Simulation summary

crystal, system, method, remark, result
Al2 Ga1 In3 Se6, 2D sheet, PBE, -, lattice constant a 6.806 Å; mean distance to the nearest neighbour 2.573 Å; height between the outermost atoms 5.145 Å; shortest distance from Se to its first shell of neighbours 2.498 Å; longest distance from Se to its first shell of neighbours 2.657 Å
As2Te3, sheet, r2SCAN, without LO-TO splitting, top optical phonon 212 cm-1